[LAK on r2SCAN geometries] amorphous Ga₂O₃ (a-Ga₂O₃), O atom (bonded to 3 Ga at 1.80 to 2.10 Å), no defects, quench #6 (remark: such values missed their lab check; a learned potential made the glass): nuclear quadrupole coupling constant C_Q of ¹⁷O = 4.63 MHz
[LAK on r2SCAN geometries] amorphous In-Ga-Zn oxide (In:Ga:Zn = 1:3:6), O atom (bonded to 3 Ga at 1.88 to 1.92 Å), defect-free, quenched sample 8 (remark: such values missed their lab check; a learned potential made the glass): nuclear quadrupole coupling constant C_Q of ¹⁷O = 4.24 MHz
[LAK on r2SCAN geometries] a-InGaZnO (In:Ga:Zn = 1:3:2), O atom (bonded to 1 In, 1 Ga and 2 Zn at 1.83 to 2.15 Å), no defects, quench #6 (remark: such values missed their lab check; a learned potential made the glass): nuclear quadrupole coupling constant C_Q of ¹⁷O = -2.38 MHz
[LAK on r2SCAN geometries] amorphous Ga-Zn-O with Ga:Zn = 1:5, O atom (bonded to 1 Ga and 3 Zn; 3.51 Å from the defect) at an O vacancy holding two H (charge 0; as two H on metals; the missing O was bonded to 1 Ga and 3 Zn; nearest metals Ga at 1.6 Å, Zn at 2.1 Å, Zn at 2.2 Å, Zn at 3.0 Å and Zn at 3.5 Å) (remark: such values missed their lab check; a learned potential made the glass; includes a lasting rearrangement of the glass): nuclear quadrupole coupling constant C_Q of ¹⁷O = 2.04 MHz